Within vdW-DF-cx, TaMo3Ge4Si4 (space group Pm) is found to have a N(E) within ~0.4 eV of EF of 0.222 states/eV per atom.